{"formula": "Cr3FeB2", "sg": "Fdd2", "xc": "DFT (PBE)", "magnetic moment per atom [μB per atom]": 0.05}
{"formula": "Na3Ni4O8(O2)", "sg": "Cm", "xc": "r2SCAN meta-GGA", "mean atomic volume [A^3/atom]": 15.1}
{"formula": "La3MgC", "sg": "Pm-3m", "xc": "r2SCAN+rVV10", "magnetic moment per atom [μB per atom]": 0.00}
{"formula": "CrRb₂Br₄", "sg": "No. 64", "xc": "r2SCAN+rVV10", "remark": "the magnetic order is undecided", "magnetic moment per atom [μB per atom]": 0.57}
{"formula": "Na₂Cs₄O", "sg": "No. 139", "xc": "DFT (PBE)", "formation energy from the elements [eV atom⁻¹]": -0.39}
{"formula": "Al₂ZnSb₂Te", "sg": "No. 44", "xc": "DD-RSH-CAM with spin-orbit coupling", "theoretical DD-RSH-CAM direct–fundamental gap difference Eg,dir − Eg [eV]": 0.42}
{"formula": "Rh₅Cu₄O₁₀", "sg": "No. 12", "xc": "r2SCAN meta-GGA", "highest magnetic moment on any atom [Bohr magnetons]": 0.15, "magnetisation μ0M [T]": 0.04, "Fermi-level spin polarization magnitude [%]": 53, "lowest energy among non-FM spin configurations, referenced to FM [meV per magnetic atom]": 9}
{"formula": "UK₂O₄", "sg": "No. 139", "xc": "HSE06 hybrid DFT", "HSE06 bulk modulus [GPa]": 63, "shear modulus (HSE06) [GPa]": 31, "elastic modulus E at the HSE06 level [GPa]": 80}
{"formula": "Ni₂Cd₅O₈", "sg": "No. 71", "xc": "r2SCAN meta-GGA", "mean atomic volume [A^3/atom]": 12.5}
{"formula": "AlLiSi₂O₆", "sg": "No. 82", "xc": "r2SCAN meta-GGA", "magnetic moment per atom [μB per atom]": 0.00}
{"formula": "Al₅Fe₂Mg", "sg": "No. 58", "xc": "r2SCAN meta-GGA", "crystal density [g/cm³]": 3.51, "energy above the convex hull of competing phases [meV per atom]": 78, "atomisation energy per atom [eV atom⁻¹]": 3.75, "electronic DOS g(EF) [per eV per atom]": 0.09}
{"formula": "Mn3O2F2", "sg": "Imma", "xc": "r2SCAN+U", "highest magnetic moment on any atom [Bohr magnetons]": 4.19, "magnetisation μ0M [T]": 0.00, "lowest energy among non-FM spin configurations, referenced to FM [meV per magnetic atom]": -62}